DFT results

Task: estimate the HSE06 on r²SCAN+rVV10 geometries result for P-doped wurtzite Al0.75Sc0.25N (8.33% anion substitution) (fully relaxed, one Al36Sc12P4N44 SQS, lowest unconstrained polarization switching pathway found for 48 f.u.) (remark: not checked against measurements).
Answer: polarization switching barrier 69.3 meV per formula unit

Q: What does PW6B95-D3(BJ)//ωB97X-D3(BJ) give for the gas-phase reaction Si(CH3)3(OCH3) + Si(OH)(OSiH3)3 → Si(OH)(CH3)3 + Si(OCH3)(OSiH3)3 (second reactant: a molecular model of a lone silanol; surface modeled: silica) (remark: not checked against measurements)?
A: The enthalpy of reaction at 298 K is -1.2 kJ mol⁻¹.